DFT results

rhombohedral CdCN₂ (R-3m) / HSE06+BSE / E_B of the lowest-lying direct exciton: 0.407 eV / refractive index at 589 nm including excitonic effects: 2.132
cubic YAlF₆ (Fm-3m) / HSE06+BSE / E_B of the lowest-lying direct exciton: 2.391 eV / optical gap (lowest bright exciton): 7.972 eV / refractive index at 589 nm including excitonic effects: 1.398
rhombohedral Rb₃CrO₃F₃ (R3), same cell size and shape as Rb₃MoO₃F₃ / HSE06+BSE / E_B of the lowest-lying direct exciton: 3.900 eV / optical gap (lowest bright exciton): 2.629 eV
cubic ScAlF₆ (Fm-3m) / G0W0+BSE / E_B of the lowest-lying direct exciton: 3.111 eV / optical gap (lowest bright exciton): 9.922 eV / refractive index at 589 nm including excitonic effects: 1.390
monoclinic ScSeF (C2/m), (001) plane strained biaxially by +2.25% / G0W0+BSE / E_B of the lowest-lying direct exciton: 0.362 eV / refractive index at 589 nm including excitonic effects: 2.537
orthorhombic N (C222₁), under an applied pressure of 3 GPa / HSE06+BSE / E_B of the lowest-lying direct exciton: 5.217 eV / optical gap (lowest bright exciton): 7.542 eV / refractive index at 589 nm including excitonic effects: 1.497 [lab value: N2 (solid) at ambient pressure: refractive index = 1.22 (at 488 nm, 60 K)]
hexagonal LiO (P-62m) / HSE06+BSE / E_B of the lowest-lying direct exciton: 3.353 eV
trigonal BeS (P-3m1) / HSE06+BSE / E_B of the lowest-lying direct exciton: 0.645 eV / optical gap (lowest bright exciton): 5.380 eV / refractive index at 589 nm including excitonic effects: 2.331